| crystal | space group | system | method | remark | result |
|---|---|---|---|---|---|
| AuAg6In2 | C2/m | - | GAM | - | formation energy -0.08 eV/atom |
| monoclinic YScNb2O8 | C2, no. 5 | substitutional S impurity at the O site (S_O) (site 4 of 4), 1/16 substitution | hybrid DFT (HSE06) | - | calculated widest gap near the Fermi level 3.825 eV; calculated gap between filled and empty levels 3.825 eV |
| monoclinic Cd4AlZn7S12 | Cm, no. 8 | near pair | r2SCAN+D3(BJ) | doubtful: the reference from which the result counts may be unsound | interaction energy of the pair (negative for attraction) 0.179 eV |
| tetragonal La2Ni4AlP3 | P-4m2, no. 115 | neutral La vacancy (V_La), 30-atom simulation cell, with respect to the elemental phases | DFT (LDA) | doubtful: it includes the strain energy of another functional's geometry | formation energy 4.95 eV |